DFT results

1. tungsten molybdenum oxide WMoO<sub>6</sub> in P2<sub>1</sub>/m, No. 11, uniaxial strain ε = -2% along [001]: rev-vdW-DF2 unit cell dimension a 3.845 angstrom, b 3.745 angstrom, cell length c 13.93 angstrom, density 6.227 g cm⁻³, average nearest-neighbour interatomic distance 1.788 angstrom, shortest Mo–neighbor distance in the first coordination shell 1.684 angstrom